Simulation summary

In₄PNAs₂ [Pm] was studied in GGA-PBE (remark: doubtful: it includes the strain energy of another functional's geometry), where its ΔH_mix relative to In₂PAs (R3m) and In₂NAs (R3m) equals 22.15 meV atom⁻¹.